[HISS] α-quartz SiO2 in P3221, Ir on Si's site, net spin 2 μB at charge -3 and 1 μB at charge -4 (remark: the spin is unsure; an unsure charge correction; this method missed its lab check): transition level ε(−3/−4) measured from the VBM = 8.29 eV, transition level ε(−3/−4) measured down from the CBM = 0.69 eV